Formula, Case, Theory, Remark, log10 of the uptake rate on oxidised Cu over that on SiO2 at 150 °C, log10 of the uptake rate on oxidised Cu over that on SiO2 at 250 °C, log10 of the uptake rate on oxidised Cu over that on SiO2 at 350 °C
Cu2O(100) representing native copper oxide (bridging OH density 5.6 nm⁻²) versus a-SiO2 (OH density 4.1 nm⁻²), "initial uptake of HfCl4 with no inhibitor, precursor pressure of 10 Pa", transition-state theory on HSE06-D3(BJ)//r2SCAN+rVV10 (no better than guessing on published processes), "r2SCAN+rVV10 missed its lab check on sticking probabilities; first steps on ideal surfaces, not a film's selectivity; one patch of a glass that a learned potential made; the slab has a lower form; this approach missed its lab check on selectivity", 0.0, 0.0, 0.0